| compound | case | method | remark | result |
|---|---|---|---|---|
| fluorine-functionalized amorphous HfO2 at a coverage of 6.7 F/nm² | tricarbonyl(2,3-dimethylbutadiene)ruthenium adsorbed, A = 1.19 nm² per cell | transition-state theory on optB88-vdW//r2SCAN+rVV10 | not checked against measurements; one patch of a glass that a learned potential made; the slab has a lower form | Arrhenius activation energy of molecular desorption at 250 °C 1.10 eV; log10(k_des/s⁻¹) for molecular desorption at 150 °C 5.7; log10(k_des/s⁻¹) for molecular desorption at 250 °C 8.3; log10(k_des/s⁻¹) for molecular desorption at 350 °C 10.0; log10(k_des/s⁻¹) for molecular desorption at 450 °C 11.2 |
| pristine W(110) | (cyclopentadienyl)tris(dimethylamido)hafnium adsorbed on a full inhibitor layer of butyltrihydroxysilane (bound by Si(nBu)(OH)3 → SiC4H11O3* + ½ H2; 5.4 per nm²), less one molecule per cell,, A = 1.48 nm² per cell | transition-state theory on optB88-vdW//r2SCAN+rVV10 | not checked against measurements; the reference layer relaxed to a lower form; with estimated vibrations | Arrhenius activation energy of molecular desorption at 250 °C 0.86 eV; log10(k_des/s⁻¹) for molecular desorption at 150 °C 8.8; log10(k_des/s⁻¹) for molecular desorption at 250 °C 10.8; log10(k_des/s⁻¹) for molecular desorption at 350 °C 12.1 |